cubic Sr2MnGeO6 (Fm-3m) by r2SCAN meta-GGA => volume 11.0 Å³/atom
triclinic AuRuF7 (P-1) by r²SCAN+rVV10 => density 5.78 g/cm³, energy above competing phases 92 meV/atom, cohesive energy 3.41 eV/atom
orthorhombic PdPt2Au (Cmmm) by r2SCAN meta-GGA => density 18.34 g/cm³, energy above competing phases 14 meV/atom, cohesive energy 4.76 eV/atom, states at Fermi level 1.28 per eV per atom
(01-18)-oriented rhombohedral Mg2Al2C2S surface (R-3m) by r²SCAN+rVV10 => surface energy 1.40 J/m2
orthorhombic HfTi2O (Cmmm) by r2SCAN meta-GGA => density 8.31 g/cm³, energy above competing phases -45 meV/atom, cohesive energy 6.20 eV/atom, states at Fermi level 0.48 per eV per atom
triclinic NbAsO3 (P-1) by r²SCAN+rVV10 => volume 15.4 Å³/atom
tetragonal Sc5MgSi (P4/mmm) by r2SCAN meta-GGA (remark: the magnetic order is undecided) => net magnetic moment 0.06 μB/atom
orthorhombic CsK2LiGe3Si (Pnma) by HSE06 hybrid DFT => calculated band gap 1.85 eV